{"formula": "(111) face of silicon whose topmost atoms each carry a single hydrogen atom", "case": "surface Si atom (bonded to 4 Si; 0.8 Å below the surface's top heavy atom; one of 9 alike)", "xc": "r2SCAN ΔSCF on r2SCAN+rVV10 geometries", "Si 2p3/2 XPS binding energy on the vacuum scale with single-line experimental calibration [eV]": 104.00, "Si 2p3/2 binding energy shift relative to the substrate peak [eV]": 0.00, "Si 2p3/2 initial-state shift vs. the substrate line [eV]": -0.11, "final-state (screening) contribution to the Si 2p3/2 binding energy shift from the substrate line [eV]": 0.11}
{"formula": "dried amorphous SiO2, with strained, exposed Si and 1.4 free OH per nm²", "case": "surface Si atom (bonded to 3 O, and to O of the adsorbate; 1.5 Å below the adsorbate-free surface's top heavy atom) beside reacted tBuCOOH (split into C5H9O2 (on Si) and H (on O)), coverage 0.69 per nm²", "xc": "HSE06 ΔSCF on r2SCAN+rVV10 geometries", "remark": "its lab check passed, but had no case like this; one small patch, and a learned potential made the glass; the surface is metastable, as it has a lower form; other products may be lower", "Si 2p3/2 binding energy (referenced to the vacuum level of the adsorbate-free surface, calibrated to one measured line) [eV]": 109.17, "Si 2p3/2 binding energy shift relative to the substrate peak [eV]": 0.32}